Simulation summary

| crystal | system | theory | remark | result |
|---|---|---|---|---|
| SiH3Br on the Si/Ti-terminated C54 TiSi2(131) surface (a < b < c setting) | - | rev-vdW-DF2 | some starts fell apart, so it may be short-lived | minimum bond length from adsorbed-species silicon to surface titanium 2.56 Å; minimum bond length from adsorbed-species hydrogen to surface titanium 1.85 Å; minimum bond length from adsorbed-species bromine to surface titanium 2.48 Å; maximum Si-H bond length within the adsorbate 1.66 Å; internal Si-Br bond length of the adsorbate 2.71 Å |
| SiH2(NHtBu)2 adsorbed on bare Ti(0001) | adsorbed as the whole molecule, 0.64 per square nanometre | vdW-DF2 | at best metastable, as a reacted form is lower in r2SCAN+rVV10 | min. d(Si–Ti), adsorbate Si to surface Ti 2.58 Å |